Task: estimate the r2SCAN+rVV10 result for ZnBeTe2 (Pmc21) (at 300 K).
Answer: lattice thermal conductivity (kL) 17 W/(m K), kL (no isotope scattering) 18 W/(m K), phonon thermal conductivity κph in grains of size 100 nm 7.0 W/(m K), thermal diffusivity of the lattice 11 mm²/s, volumetric heat capacity at constant volume 1.48 MJ/(m³ K) and Cv-weighted anharmonic phonon linewidth as % of frequency 0.55

Task: estimate the DFT-r2SCAN result for SrNb4O6 (P4/mmm, No. 123) (at 600 K) (remark: metallic, and in good metals electrons carry most of the heat; by r2SCAN, their part is 19 W/(m K) at 300 K; the lattice part leaves out scattering by electrons, so may be too high).
Answer: lattice thermal conductivity (kL) 2.8 W/(m K), kL (no isotope scattering) 2.9 W/(m K), phonon thermal conductivity κph in grains of size 100 nm 2.7 W/(m K), thermal diffusivity of the lattice 0.94 mm²/s, volumetric heat capacity at constant volume 3.04 MJ/(m³ K) and Cv-weighted anharmonic phonon linewidth as % of frequency 6.2